Relaxed structures from a DFT study of these cases:
- H2 adsorbed on amorphous TiO2 with 4.1 OH per nm², carrying the product of O-H* + Mo(cht)(CO)3 → O-Mo(CO)3(cht·H)*
- the reaction Mo(CO)3(cht·H)* + H2 → Mo(CO)2(cht·H)(H2)* + CO on amorphous TiO2 with 4.1 OH per nm², carrying the product of O-H* + Mo(cht)(CO)3 → O-Mo(CO)3(cht·H)*
- the reaction Mo(CO)3(cht·H)* + H2 → MoH(CO)3(cht·H)* + H* (with that H on an atom that held the fragment) on amorphous TiO2 with 4.1 OH per nm², carrying the product of O-H* + Mo(cht)(CO)3 → O-Mo(CO)3(cht·H)*
- the reaction Mo(CO)3(cht·H)* + H2 → MoH(CO)3* + cht·H2 on amorphous TiO2 with 4.1 OH per nm², carrying the product of O-H* + Mo(cht)(CO)3 → O-Mo(CO)3(cht·H)*

They can include metastable forms and reference structures, such as a clean host or a free molecule. Learned potentials proposed many of the starting structures, and made any amorphous part.

A slab (C10H14MoO78Ti36), relaxed in r2SCAN+rVV10 with the first 47 atoms held:
139
Lattice="13 0 0 -6.5 11.2583 0 0 0 30" pbc="T T F"
O 7.145 3.862 6
O -3.152 5.491 6.403
O 4.19 3.112 6.476
O 3.922 0.177 6.751
Ti 8.773 4.061 6.781
O -2.293 8.465 6.923
O 9.6 2.466 7.042
Ti 5.65 3.967 7.07
Ti -2.344 6.75 7.476
Ti 3.905 1.723 7.724
O 5.365 5.664 7.66
Ti -2.189 10.043 7.885
O -0.652 6.258 7.987
Ti 9.406 1.253 8.396
O 8.118 4.448 8.43
O 4.618 8.38 8.356
O 4.009 11.092 8.418
O 5.609 2.754 8.466
O 7.615 0.843 8.588
O 2.293 1.978 8.579
O -0.467 9.516 8.633
O -3.709 9.711 8.83
Ti 5.281 6.845 9.042
O 4.681 0.531 9.054
O -3.212 6.684 9.059
O 7.301 7.459 9.077
O 1.489 4.777 9.332
O 6.505 10.214 9.358
Ti 4.756 9.804 9.48
Ti 6.247 1.338 9.596
Ti 8.244 5.801 9.605
Ti 0.102 5.889 9.558
Ti -5.104 9.102 9.731
O 9.808 2.031 9.946
O 3.756 6.204 9.909
Ti 1.299 1.832 10.098
Ti 0.307 9.35 10.187
O 2.165 9.78 10.227
O -0.526 1.768 10.281
O 6.402 5.481 10.282
O 0.693 7.411 10.531
Ti 2.87 4.807 10.566
O -1.097 5.112 10.661
O 4.293 3.589 10.766
O 5.373 8.192 10.752
O -0.17 11.157 10.923
O 1.778 0.325 10.963
O 6.786 2.572 11.06
Ti 10.988 1.428 11.197
O 8.902 5.041 11.156
O 1.806 3.08 11.347
O -1.377 8.983 11.302
O 4.391 10.728 11.274
Ti 5.811 4.255 11.438
O -4.403 8.742 11.426
Ti -2.452 4.954 11.837
Ti 2.664 10.142 11.955
O 10.708 3.058 12.149
O 1.967 5.52 12.103
O 8.769 0.731 12.151
O 4.687 5.595 12.349
Ti 1.518 7.302 12.286
Ti -2.857 8.578 12.324
Ti 5.069 7.511 12.368
O 3.132 8.143 12.353
O 0.938 9.351 12.425
O -2.443 6.77 12.523
Ti 2.15 0.084 12.734
Ti 7.448 1.851 12.672
Ti -0.743 10.399 12.651
O -2.706 10.587 12.748
O 6.784 6.982 13.026
O 11.934 1.193 13.092
Ti 1.879 3.391 13.218
O 6.348 3.892 13.294
O 6.253 0.754 13.46
O 5.459 8.987 13.483
O 2.169 1.643 13.598
O -5.578 10.338 13.628
O -2.208 4.755 13.788
O 0.464 6.895 13.817
Ti -1.448 3.011 13.881
Ti 5.427 10.814 13.919
O 0.273 3.679 13.965
H 0.271 5.954 13.96
Ti 7.312 8.355 14.048
O -1.112 9.197 14.044
O 3.497 10.531 14.005
O 8.389 2.615 14.115
O -3.776 8.194 14.056
O 3.249 4.028 14.242
Ti 4.764 4.985 14.177
Ti -2.924 6.447 14.42
O 4.316 6.698 14.633
H 7.081 0.383 15.007
Ti 7.488 4.184 15.016
O 8.524 5.635 15.001
Ti -0.305 8.227 15.333
O 1.426 8.919 15.305
O 10.789 2.435 15.384
O 7.852 0.373 15.603
O 5.88 4.694 15.639
O -1.661 6.869 15.553
Ti 2.717 10.089 15.62
O 6.731 8.119 15.735
O 5.789 11.121 15.674
Ti 9.051 1.902 15.788
Ti 4.978 7.558 16.143
H 6.21 10.38 16.137
O 3.961 9.031 16.43
O 8.148 3.23 16.524
O 1.088 6.427 16.572
O 9.828 0.396 16.826
H 10.8 0.383 16.838
H 3.541 3.529 16.799
O -0.721 8.99 16.94
C 1.938 6.314 17.346
H 5.729 2.943 17.426
H -1.528 8.709 17.381
O 4.775 6.575 17.559
C 3.763 3.627 17.857
C 5.161 3.258 18.297
H 6.255 5.105 18.293
H 1.686 3.453 18.353
C 2.691 3.63 18.723
Mo 3.211 5.938 18.813
H 5.072 2.392 18.961
C 5.938 4.346 19.014
H 6.861 3.932 19.44
C 3.56 7.794 19.521
C 1.513 6.315 19.754
O 3.782 8.828 19.953
C 2.805 4.066 20.077
C 5.179 4.999 20.116
O 0.517 6.61 20.251
H 1.937 3.957 20.715
C 3.96 4.671 20.682
H 5.768 5.694 20.71
H 3.753 5.106 21.655

A slab (C9H16MoO77Ti36), relaxed in r2SCAN+rVV10 with the first 47 atoms held:
139
Lattice="13 0 0 -6.5 11.2583 0 0 0 30" pbc="T T F"
O 7.145 3.862 6
O -3.152 5.491 6.403
O 4.19 3.112 6.476
O 3.922 0.177 6.751
Ti 8.773 4.061 6.781
O -2.293 8.465 6.923
O 9.6 2.466 7.042
Ti 5.65 3.967 7.07
Ti -2.344 6.75 7.476
Ti 3.905 1.723 7.724
O 5.365 5.664 7.66
Ti -2.189 10.043 7.885
O -0.652 6.258 7.987
Ti 9.406 1.253 8.396
O 8.118 4.448 8.43
O 4.618 8.38 8.356
O 4.009 11.092 8.418
O 5.609 2.754 8.466
O 7.615 0.843 8.588
O 2.293 1.978 8.579
O -0.467 9.516 8.633
O -3.709 9.711 8.83
Ti 5.281 6.845 9.042
O 4.681 0.531 9.054
O -3.212 6.684 9.059
O 7.301 7.459 9.077
O 1.489 4.777 9.332
O 6.505 10.214 9.358
Ti 4.756 9.804 9.48
Ti 6.247 1.338 9.596
Ti 8.244 5.801 9.605
Ti 0.102 5.889 9.558
Ti -5.104 9.102 9.731
O 9.808 2.031 9.946
O 3.756 6.204 9.909
Ti 1.299 1.832 10.098
Ti 0.307 9.35 10.187
O 2.165 9.78 10.227
O -0.526 1.768 10.281
O 6.402 5.481 10.282
O 0.693 7.411 10.531
Ti 2.87 4.807 10.566
O -1.097 5.112 10.661
O 4.293 3.589 10.766
O 5.373 8.192 10.752
O -0.17 11.157 10.923
O 1.778 0.325 10.963
O 6.785 2.576 11.06
Ti 10.987 1.428 11.197
O 8.903 5.041 11.156
O 1.805 3.08 11.347
O -1.37 8.979 11.321
O 4.394 10.729 11.271
Ti 5.81 4.256 11.44
O -4.418 8.732 11.426
Ti -2.451 4.952 11.837
Ti 2.666 10.142 11.954
O 1.969 5.52 12.104
O 8.774 0.729 12.151
O 10.706 3.057 12.152
O 4.685 5.601 12.349
Ti 1.522 7.304 12.28
Ti -2.872 8.571 12.313
Ti 5.07 7.516 12.369
O 3.138 8.145 12.351
O 0.945 9.346 12.425
O -2.445 6.769 12.519
Ti 2.159 0.084 12.735
Ti 7.447 1.845 12.668
Ti -0.738 10.384 12.671
O -2.706 10.562 12.763
O 6.785 6.979 13.031
O 11.942 1.196 13.089
Ti 1.884 3.391 13.218
O 6.338 3.897 13.299
O 6.251 0.756 13.456
O 5.47 8.991 13.479
O 2.187 1.643 13.595
O -5.57 10.342 13.629
O -2.191 4.761 13.787
O 0.445 6.901 13.794
Ti -1.445 3.012 13.883
Ti 5.439 10.819 13.917
O 0.28 3.67 13.969
H 0.276 5.958 13.953
Ti 7.316 8.354 14.046
O 3.511 10.532 14.001
O 8.382 2.618 14.11
O -3.768 8.198 14.05
O -1.052 9.242 14.109
O 3.251 4.034 14.242
Ti 4.763 4.996 14.176
Ti -2.915 6.45 14.419
O 4.309 6.71 14.635
H 7.086 0.367 14.998
Ti 7.484 4.19 15.015
O 8.536 5.629 14.998
O 1.474 8.897 15.308
O 10.78 2.44 15.38
Ti -0.26 8.203 15.361
O 7.861 0.36 15.591
O 5.886 4.734 15.638
O -1.664 6.885 15.555
Ti 2.74 10.089 15.617
O 6.736 8.113 15.733
O 5.797 11.136 15.672
Ti 9.042 1.903 15.781
Ti 4.986 7.555 16.144
H 6.199 10.389 16.142
O 4 9.05 16.436
O 8.131 3.224 16.52
O 1.047 6.381 16.473
O 9.831 0.406 16.826
H 10.804 0.404 16.826
H 3.249 3.716 16.809
O -0.633 8.927 16.997
C 1.912 6.312 17.248
H 5.417 3.004 17.311
H -1.424 8.624 17.452
O 4.785 6.607 17.591
C 3.528 3.834 17.851
C 4.907 3.308 18.222
H 6.191 5.027 18.281
H 1.457 3.606 18.469
Mo 3.157 6 18.7
H 4.761 2.408 18.828
C 2.478 3.804 18.776
H 3.19 7.941 18.943
C 5.803 4.274 18.974
H 6.685 3.75 19.365
H 3.724 7.693 19.493
C 1.465 6.468 19.63
C 2.682 4.238 20.108
C 5.138 4.966 20.107
O 0.467 6.8 20.095
C 3.895 4.787 20.665
H 5.795 5.613 20.683
H 1.833 4.209 20.781
H 3.734 5.272 21.624
